the gas-phase DEA channel TiF₃(NH₂) + e⁻ → TiF₃ + NH₂⁻ was studied in CCSD(T)//ωB97X-D3(BJ) (remark: not checked against measurements), where its thermodynamic energy threshold E_thr at 0 K equals 2.90 eV.
Ge–O bond cleavage in GeF₃-OSiH₃ (a cluster model of SiGe oxide) by HF and H₃O⁺ in aqueous solution (3 more waters included explicitly, 1 mol dm⁻³ etchant with its components already associated, proceeds associatively) was studied in ωB97M-V/SMD//B3LYP-D4 (remark: this method missed its lab check), where its relative electronic energy of the product complex (separated reactants set to zero) equals -104.9 kJ mol⁻¹.
Within ωB97M-V/SMD//B3LYP-D4 with 12 explicit outer waters, the aqueous deprotonation reaction [Zn(C₂HO₄)(H₂O)₄]⁺ → [Zn(C₂O₄)(H₂O)₄] + H⁺ (ligand, in any protonation state: oxalate) (remark: this method missed its lab check; the method's mean absolute error on like measurements is 1.6 log units) is found to have a negative base-10 logarithm of the acid dissociation constant at 25 °C of 0.2 and a standard Gibbs free energy change for the reaction at 25 °C of 1.2 kJ mol⁻¹.
An unsupported (101) film with a thickness of 0.75 nm, made of CuAl₂ [I4/mcm, no. 140] (atomic layers: 12, termination: Al on Cu (both surfaces), as-cut outer layer spacing: 0.34 Å, adsorbate: H (ordered, top surface), coverage: 4.3 atoms/nm², temperature: 300 K, current direction: [11̄1̄]) was studied in RPBE on rescaled r²SCAN geometries (remark: not checked against measurements), where its conductance per unit width in the ballistic limit equals 4.91 G₀/nm, its Sharvin conductance per unit area equals 0.498 ×10¹⁵ S/m², its specific ballistic conductance (G/A) divided by its bulk value equals 0.513, its conductivity relative to bulk at the same constant relaxation time equals 0.284 and its ballistic conductance relative to the clean film along the same crystal direction equals 0.784.
An O atom (bonded to 3 Ga; 3.69 Å from the defect) at interstitial H (charge +1; as a hydroxyl; nearest metals Ga at 2.3 Å, Ga at 2.3 Å, Ga at 2.8 Å, Ga at 2.8 Å and Ga at 3.2 Å) in amorphous form of Ga₂O₃ was studied in LAK on r²SCAN geometries (remark: such values missed their lab check; a learned potential made the glass), where its C_Q(¹⁷O) equals 4.58 MHz.
Within HISS, missing N atom near the interface of a SiO₂ film on GaN(11̄00) (0.6 Å into the GaN from interface 2, at a site bonded to 3 Ga + 1 Si, Fermi level at the VBM of GaN, against N2 molecules) (remark: one site in one model; the defect moves or rebonds away from this site; includes a wider rearrangement of the stack; not converged with the cell's size; not checked against measurements) is found to have a formation energy, charge state +3 of -2.72 eV and a formation energy, charge state +2 of -0.64 eV.
initially bare amorphous HfO2, after replacing 0.8 O per nm² by 2 Br each (1.20 nm² cell) was studied in HSE06//r²SCAN+rVV10 (remark: one patch of a glass that a learned potential made), where its VBM of the upper half of the slab vs. vacuum equals -7.80 eV and its CBM of the slab's upper half vs. vacuum equals -2.83 eV.
An O atom (bonded to 1 In and 2 Ga; 3.31 Å from the defect) at interstitial H (charge -1; as a hydroxyl; nearest metals Ga at 2.4 Å, Ga at 2.5 Å, Ga at 2.9 Å, In at 3.1 Å and Ga at 3.3 Å) in amorphous In-Ga-Zn oxide (In:Ga:Zn = 1:4:1) was studied in HSE06 on r²SCAN geometries (remark: such values missed their lab check; a learned potential made the glass; metals trap two of the electrons, and in HSE06 such forms are almost never as stable as charge +1), where its C_Q(¹⁷O) equals 6.08 MHz.
Within RPBE//rev-vdW-DF2, the reaction Ti(N(CH3)2)2(NH2)* + H* → Ti(N(CH3)2)(NH2)* + HN(CH3)2* on N/Ti-terminated TiN(100) (remark: the saddle is only one stage's, and another may be higher; DFT didn't follow the whole path) is found to have an E_act vs. separately adsorbed reactants of 1.07 eV.
the surface reaction AlHF* → AlH* + F* on the Al-terminated γ-TiAl(110) surface was studied in harmonic transition-state theory on rev-vdW-DF2 (remark: this method missed its lab check on barriers), where its log10 of the forward rate constant in s⁻¹ at 200 °C equals 8.1, its log10 of the forward rate constant in s⁻¹ at 300 °C equals 9.0, its log10 of the forward rate constant in s⁻¹ at 400 °C equals 9.6 and its base-10 logarithm of the per-site reverse rate constant in s⁻¹ at 300 °C and unit coverages equals 11.0.
calcium-doped tetragonal ZrO₂ (space group P42/nmc) with Ca on 3.12% of its cation sites and compensating vacancies on 1.56% of its O sites (lattice-matched to the polar phase's (001) plane under +1% biaxial strain, own minimum-energy orientation, cation disorder from a single Zr₃₁CaO₆₃ SQS) was studied in r²SCAN+rVV10, where its cell volume normalised by the number of cation sites equals 34.49 Å3 and its mean biaxial stress (tension positive) equals 4.9 GPa.
the gas-phase oxidative addition Rh(CH2CHCH2)(CO) + CH3CH2I → Rh(CH2CHCH2)(C2H5)I(CO) was studied in ωB97X-D3(BJ), where its d(C–I) of the broken bond in the product equals 3.43 Å, its BO_Mayer(C–I) of the broken bond in the product equals 0.02, its r(Rh–C) for the bond formed in the product equals 2.04 Å, its Mayer's bond order for the new rhodium-carbon bond in the reaction product equals 1.03, its r(Rh–I) for the bond formed in the product equals 2.61 Å and its Mayer's bond order for the new rhodium-iodine bond in the reaction product equals 0.89.
the gas-phase dissociative electron attachment e⁻ + BHBr → BH + Br⁻ was studied in ωB97M-V//ωB97X-D3(BJ) (remark: not checked against measurements), where its thermodynamic energy threshold E_thr at 0 K equals 0.28 eV.
Within r²SCAN + T-matrix and Boltzmann transport, Na on Ga's site in zinc-blende GaP [F-43m] (charge -2, no free-carrier scattering, 1e20 defects/cm³) (remark: this method missed its lab check on dopants that give free carriers; the defect's scattering is probably a little low) is found to have a lattice thermal conductivity at 300 K with defect scattering from force-constant changes only of 33.1 W/(m K).
Interstitial palladium in ZrO₂ [Pca2₁, no. 29] (chemical potentials referenced to the elemental phases) was studied in HSE06 (remark: a lower state may be missing; a hybrid suits this metal reservoir poorly; not checked against measurements), where its energy of defect formation with the Fermi level at the gap centre equals 4.69 eV, its preferred defect charge q with the electron chemical potential at mid-gap equals 1 e, its ΔEf(q = +4) with the Fermi energy at the VBM equals -3.21 eV, its ΔEf(q = +2) with the Fermi energy at the VBM equals -0.59 eV, its ΔEf(q = +1) with the Fermi energy at the VBM equals 1.93 eV and its ΔEf(q = 0) with the Fermi energy at the VBM equals 4.89 eV.
Within HSE06 on r²SCAN geometries, a Ga atom (bonded to 4 O; 2.97 Å from the defect) at interstitial H (charge +1; as a hydroxyl; nearest metals Zn at 2.4 Å, Zn at 2.5 Å, In at 2.8 Å, Ga at 3.0 Å and In at 3.1 Å) in amorphous In-Ga-Zn-O (In:Ga:Zn = 2:1:2) (remark: such values missed their lab check; a learned potential made the glass) is found to have a ⁷¹Ga quadrupole coupling constant (C_Q) of -10.9 MHz.
Within LAK on r²SCAN geometries, an O atom (of a hydroxyl; neighbours In at 2.14 Å (which has 5 O), Zn at 2.46 Å (5 O), In at 2.48 Å (6 O), In at 2.52 Å (6 O); H at 1.012 Å; 1.01 Å from the defect) at interstitial H (charge -1; as a hydroxyl; nearest metals In at 2.6 Å, In at 2.7 Å, In at 2.8 Å, In at 2.9 Å and In at 2.9 Å) in amorphous indium zinc oxide with an atomic In:Zn ratio of 5:1 (remark: such values missed their lab check; a learned potential made the glass; it may ionize in a larger cell; metals trap two of the electrons, and in HSE06 such forms are almost never as stable as charge +1; includes a lasting rearrangement of the glass) is found to have a C_Q(¹⁷O) of -4.34 MHz and a η (EFG) of 0.31.
Within ωB97M-V//ωB97X-D3(BJ), gas-phase dissociative attachment (e + Sc(OH)₂ → OH + Sc(OH)⁻) (remark: not checked against measurements) is found to have a thermodynamic energy threshold E_thr at 0 K of 4.57 eV.
Within PBEsol on r²SCAN geometries, an extra Mo atom in amorphous SiO2 with one OH group to six Si (charge +2, Fermi level at mid-gap, mean over cells' lowest sites) (remark: not checked against measurements; the glass is a bond-switching model; the glass settled further in some cells; this method may prefer other sites) is found to have an incorporation energy with respect to bulk Mo of 4.94 eV and a solution energy relative to a free molybdenum atom of -2.18 eV.
fcc Cu Σ5(310)[001] STGB (Bi on a host site at the boundary) (GB coverage: 1 Bi/(0.20 nm²), loading: tension along the GB normal, T: 0 K, lateral lattice: fixed, bicrystal: 40 sites, min. width: 3.6 Å, GB spacing: 12 Å) was studied in RPBE (remark: not checked against measurements), where its ideal tensile strength change vs. pristine GB equals -20.6 %.
gaseous GeF2(OH)2 was studied in PBE0-D3(BJ), where its total dipole moment equals 0.04 D, its HOMO energy, E_HOMO equals -10.29 eV, its calculated E_LUMO − E_HOMO equals 8.97 eV, its ZPE equals 85.1 kJ mol⁻¹, its standard absolute molar entropy, 298 K equals 346 J/(mol K) and its harmonic IR peak position of the most intense band equals 3896 1/cm.
Within HSE06, an O vacancy with 2 neighboring O replaced by 2 N, near the a-HfO₂/a-InGaZn₄O₇ interface (d_int = 0.2 Å (in a-HfO₂, from interface #1)) (remark: one site in one model; the defect moves or rebonds away from this site; this method missed its lab check) is found to have a 14N isotropic hyperfine interaction at the main spin-bearing atom, charge state +3 of 19.6 MHz.
Within rev-vdW-DF2, the elementary step Ir(CH₂CHCH₂)* + * → Ir(CH₂CHCH)* + H* on Ir(111) (remark: this method missed its lab check) is found to have an activation energy from the adsorbed reactant of 0.88 eV.
The reaction Si-C + HF → Si-F + H-C of one molecule with one Si-C bond in a-SiCN:H with 21 at.% H (modeled as Si₄₆N₃₂C₂₆H₂₈) (min. found across such bonds) was studied in r²SCAN on r²SCAN+rVV10 geometries (remark: the same calculation in r2SCAN+rVV10 missed its lab check on reaction energies; the glass is a bond-switching model; this glass's gap and easiest reactions may be those of defects), where its overall reaction energy from the free gas molecule and guest-free glass to the product (negative if downhill) equals -2.21 eV.